Simulation summary

## H_i near the Si₃N₄/Al₀.₂₅Ga₀.₇₅N interfaces (polar faces of Al₀.₂₅Ga₀.₇₅N), 1.7 Å into the amorphous Si3N4 from interface 1, the metal face, (0001), of Al0.25Ga0.75N against Si3N4, bonded to 1 N at charge +1, bonded to 1 Ga at charge -1
HISS results
remark: one site in one model; a metastable level in HSE06; the defect moves or rebonds away from this site; the H stays a proton, with its electrons on the stack's own atoms; the same calculation in HSE06 missed its lab check
(+1/0) charge transition level above the VBM of Al₀.₂₅Ga₀.₇₅N: 3.93 eV

## gas-phase dissociative electron attachment e⁻ + TaEtCl → TaCl⁻ + C2H5
B2GP-PLYP-D3(BJ)//ωB97X-D3(BJ) results
remark: not checked against measurements; a ground state's spin is unsure
0 K thermochemical limit for the reaction: 2.11 eV